| crystal | space group | system | method | remark | result |
|---|---|---|---|---|---|
| TiN | Fm-3m | brittle cleavage along a (100) sheet of B solutes occupying N lattice sites, B at 2.79 atoms per nm² = 1 per 4 primitive cells of the plane, no net charge, fracture between atomic planes spaced 2.12 Å, Ti+N-terminated on both sides | r2SCAN+rVV10 on r2SCAN geometries | not checked against measurements | change in relaxed ideal work of fracture per B atom (energy at the new surface minus that in the bulk, negative if embrittling) -0.06 eV; relative change in relaxed work of separation with respect to the pure crystal -0.8 %; relaxed work of separation W_sep (both surfaces combined) 3.55 J m⁻² |
| a-InGaZnO (In:Ga:Zn = 1:2:1) | - | In atom (with a share of the trapped electrons; neighbours O at 2.06, 2.15, 2.33 and 2.64 Å; nearest metal Zn at 2.53 Å; 3.44 Å from the defect) at interstitial H (charge -1; as a hydroxyl; nearest metals Zn at 2.3 Å, Zn at 2.4 Å, Ga at 2.6 Å, Zn at 2.8 Å and Ga at 3.1 Å) | r2SCAN | a learned potential made the glass; metals trap two of the electrons, and in HSE06 such forms are almost never as stable as charge +1 | s-electron gain inside the atomic sphere vs. the same atom with no defect 0.21 |